Simulation summary

compound; space group; system; theory; quadrupole coupling constant C_Q(²⁷Al) [MHz]; EFG asymmetry parameter η; Voronoi spin population of the atom [electrons]; PAW-sphere s spin population of the atom [electrons]; local p-channel spin population (PAW-sphere projection) [electrons]
wurtzite AlN; P63mc; B on Al's site next to interstitial N, charge 0, spin 1/2, about Cs symmetry, nucleus: Al with 5 N at 1.92 to 2.07 Å, 2.07 Å from the atom with the most spin; HSE06; 2.24; 0.54; -0.003; -0.001; -0.003